Calculated properties

crystal & space group & method & result \\
\hline
Pt$_{6}$RhRu & P4/mmm, no. 123 & r2SCAN & smallest platinum–platinum separation d$_{min}$ 2.75 Å; minimum ruthenium–platinum bond distance d$_{min}$ 2.75 Å; minimum rhodium–platinum bond distance d$_{min}$ 2.77 Å \\
ZrRhZnAl & F-43m & r2SCAN & minimum rhodium–aluminum bond distance d$_{min}$ 2.74 Å; minimum zinc–aluminum bond distance d$_{min}$ 2.74 Å; minimum zirconium–rhodium bond distance d$_{min}$ 2.74 Å \\
Al$_{3}$Ru$_{4}$P & Pmmm, no. 47 & r2SCAN & minimum ruthenium–phosphorus bond distance d$_{min}$ 2.41 Å; minimum ruthenium–aluminum bond distance d$_{min}$ 2.51 Å \\
Y$_{8}$BTe$_{4}$Se$_{3}$ & R$\bar{3}$m, no. 166 & r2SCAN+rVV10 & minimum yttrium–boron bond distance d$_{min}$ 2.62 Å; minimum yttrium–selenium bond distance d$_{min}$ 2.84 Å; minimum yttrium–tellurium bond distance d$_{min}$ 3.07 Å \\
MoCaBaF$_{7}$ & P2$_{1}$/c, no. 14 & r2SCAN+U & minimum molybdenum–fluorine bond distance d$_{min}$ 2.05 Å; minimum calcium–fluorine bond distance d$_{min}$ 2.21 Å; minimum barium–fluorine bond distance d$_{min}$ 2.59 Å \\
Cs$_{2}$PIBr$_{6}$ & Fm$\bar{3}$m, no. 225 & r2SCAN+rVV10 & minimum phosphorus–bromine bond distance d$_{min}$ 2.43 Å; minimum iodine–bromine bond distance d$_{min}$ 3.21 Å; minimum cesium–bromine bond distance d$_{min}$ 4.01 Å \\
Rh2HfIn & Fm-3m & r2SCAN & minimum rhodium–hafnium bond distance d$_{min}$ 2.79 Å; minimum rhodium–indium bond distance d$_{min}$ 2.79 Å \\
RhBa$_{6}$P & R$\bar{3}$, no. 148 & r2SCAN & minimum barium–rhodium bond distance d$_{min}$ 3.12 Å; minimum barium–phosphorus bond distance d$_{min}$ 3.21 Å \\
Nb$_{6}$Ti$_{2}$Zr & C2/m, no. 12 & r2SCAN & smallest niobium–niobium separation d$_{min}$ 2.76 Å; minimum titanium–niobium bond distance d$_{min}$ 2.79 Å; minimum zirconium–niobium bond distance d$_{min}$ 2.91 Å \\
Al$_{8}$Pd$_{6}$Mg & R$\bar{3}$, no. 148 & r2SCAN & minimum palladium–aluminum bond distance d$_{min}$ 2.51 Å; minimum magnesium–palladium bond distance d$_{min}$ 2.63 Å \\
Zn$_{2}$PtPd & P4/mmm, no. 123 & r2SCAN & minimum palladium–zinc bond distance d$_{min}$ 2.64 Å; minimum platinum–zinc bond distance d$_{min}$ 2.65 Å \\
PdLaTe & P$\bar{6}$m2, no. 187 & r2SCAN+rVV10 & minimum palladium–tellurium bond distance d$_{min}$ 2.63 Å; minimum lanthanum–palladium bond distance d$_{min}$ 3.37 Å \\
C10H10Br4Cl2N2O2U & P-1 & r2SCAN+rVV10 & minimum nitrogen–hydrogen bond distance d$_{min}$ 1.02 Å; minimum hydrogen–carbon bond distance d$_{min}$ 1.08 Å; smallest carbon–carbon separation d$_{min}$ 1.37 Å; minimum carbon–chlorine bond distance d$_{min}$ 1.71 Å; minimum uranium–oxygen bond distance d$_{min}$ 1.78 Å; minimum hydrogen–bromine bond distance d$_{min}$ 2.62 Å \\
Np$_{4}$LaO$_{12}$ & P$\bar{1}$, no. 2 & r2SCAN+U & minimum neptunium–oxygen bond distance d$_{min}$ 1.89 Å; minimum lanthanum–oxygen bond distance d$_{min}$ 2.50 Å \\
SnNi$_{2}$As & Pmmn, no. 59 & r2SCAN & minimum nickel–arsenic bond distance d$_{min}$ 2.38 Å; minimum nickel–tin bond distance d$_{min}$ 2.62 Å \\
CrIn$_{2}$TeO$_{8}$ & Cmmm, no. 65 & r2SCAN & minimum chromium–oxygen bond distance d$_{min}$ 1.83 Å; minimum tellurium–oxygen bond distance d$_{min}$ 1.90 Å; minimum indium–oxygen bond distance d$_{min}$ 2.11 Å \\
Ag$_{3}$Sr$_{2}$ & Immm, no. 71 & r2SCAN & smallest silver–silver separation d$_{min}$ 2.88 Å; minimum strontium–silver bond distance d$_{min}$ 3.27 Å \\
C$_{7}$H$_{3}$O$_{2}$N$_{2}$Cl & P$\bar{1}$, no. 2 & r2SCAN+rVV10 & minimum carbon–hydrogen bond distance d$_{min}$ 1.08 Å; minimum carbon–nitrogen bond distance d$_{min}$ 1.16 Å; minimum oxygen–nitrogen bond distance d$_{min}$ 1.22 Å; smallest carbon–carbon separation d$_{min}$ 1.38 Å; minimum carbon–chlorine bond distance d$_{min}$ 1.71 Å \\
C$_{28}$H$_{28}$CdCl$_{2}$N$_{8}$ & P$\bar{1}$, no. 2 & r2SCAN+rVV10 & minimum carbon–hydrogen bond distance d$_{min}$ 1.08 Å; minimum carbon–nitrogen bond distance d$_{min}$ 1.32 Å; smallest carbon–carbon separation d$_{min}$ 1.37 Å; minimum cadmium–nitrogen bond distance d$_{min}$ 2.34 Å; minimum hydrogen–chlorine bond distance d$_{min}$ 2.49 Å \\
Zr3Ta2Ga3 & P63/mcm & r2SCAN & smallest tantalum–tantalum separation d$_{min}$ 2.74 Å; minimum zirconium–gallium bond distance d$_{min}$ 2.76 Å \\
AlZnSc & Imma, no. 74 & r2SCAN & smallest zinc–zinc separation d$_{min}$ 2.61 Å; minimum zinc–aluminum bond distance d$_{min}$ 2.63 Å; minimum scandium–aluminum bond distance d$_{min}$ 3.08 Å \\
La2Au5Ge3 & Ibam & r2SCAN & minimum gold–germanium bond distance d$_{min}$ 2.47 Å; minimum lanthanum–gold bond distance d$_{min}$ 3.39 Å \\
Nb$_{3}$C$_{2}$ & P$\bar{3}$m1, no. 164 & r2SCAN & minimum niobium–carbon bond distance d$_{min}$ 2.17 Å \\
Cu8AuSe6 & R-3 & r2SCAN & minimum copper–selenium bond distance d$_{min}$ 2.40 Å; minimum gold–selenium bond distance d$_{min}$ 2.73 Å \\